r²SCAN with HSE06 band edges gives interstitial H in Li2W2O7 in P-1 a zero-phonon line for hole capture in charge state 0 of 3.75 eV, a relaxation energy for hole capture in charge state 0 of 1.27 eV, a PL peak position for radiative hole capture by the 0 charge state of 2.48 eV and a PL band width W(300 K) for hole capture by the 0 state of 0.75 eV.
r²SCAN+rVV10 predicts that AgC2S2O6F6 in P-1 has a layer thickness between outermost atomic planes of 8.29 Å, an interlayer distance in the bulk crystal of 10.58 Å and a distance of closest approach between atoms of different layers of 2.90 Å.